Calculated properties

- Ti3VCN (Imm2): MACE-MPA-0 (machine-learned potential) compression modulus 175 GPa
- K<sub>2</sub>YSbTe<sub>4</sub> (P2/m): GGA-PBEsol lowest Γ-point phonon frequency excluding acoustic modes (imaginary reported as negative) 40.37 cm^-1, relative permittivity ε<sub>r</sub> (electronic contribution, averaged over directions) 9.405, long-wavelength refractive index n<sub>∞</sub> averaged over polarisation directions 3.067
- NaAcPH (P4/nmm): r2SCAN+SOC calculated E<sub>gap</sub> 1.43 eV
- B3PAsSb (P3m1), at 4 GPa: HSE calculated minimum direct energy gap 2.452 eV